Calculated properties

wurtzite GaN with Mg on 8.33% of the cation sites and Ti on 8.33% of the cation sites, stress-free, one quasi-random Ga40Mg4Ti4N48 cell by r2SCAN+rVV10 => effective coordination number of nitrogen 3.9, average bond length l_av of N 1.950 angstrom
tantalum(IV) carbide (TaC) (Fm-3m), Ti impurity, chemical-potential range limited by precipitation of the pure elements or by vacancies forming spontaneously, without other compounds as competing phases by r2SCAN meta-GGA (remark: this method missed its lab check) => equilibrium E_a for Ta-vacancy-assisted diffusion from the ground-state site, Ta-rich 8.08 eV, equilibrium activation energy Q for diffusion via Ta vacancies in the C-rich limit, measured from its lowest-energy site 7.45 eV